According to hybrid DFT (HSE06), Pb on W's site in 2H-WS2 (P63/mmc) has a distance from the Pb atom to its nearest neighbour, S (charge 0) of 2.56 Å, a displacement of the Pb atom from the lattice site (charge 0) of 0.08 Å, a distance from the Pb atom to its nearest neighbour, S (charge -1) of 2.55 Å, a displacement of the Pb atom from the lattice site (charge -1) of 0.08 Å, a distance from the Pb atom to its nearest neighbour, S (charge -2) of 2.56 Å and a displacement of the Pb atom from the lattice site (charge -2) of 0.12 Å.